formula  space group  functional  result
Rb4Cd2PbGe  Amm2  DFT-r2SCAN  nearest neighbours (Cd–Ge) 2.61 Å; nearest neighbours (Cd–Pb) 2.84 Å; nearest neighbours (Rb–Rb) 3.76 Å; nearest neighbours (Rb–Ge) 3.81 Å
KNd2CuS4 (potassium neodymium copper sulfide)  Cmcm, #63  r2SCAN shifted to the HSE06 gap  refractive index at long wavelengths 2.38; electronic permittivity 5.67; refractive index at 589 nm 2.56; birefringence at long wavelengths 0.146; birefringence at 589 nm 0.191; onset of direct absorption at 1 per μm 2.33 eV